Computed values

Ta4N3 (Fmmm) / vdW-DF-cx / density of states within about 0.4 eV of the Fermi level 0.332 states/eV per atom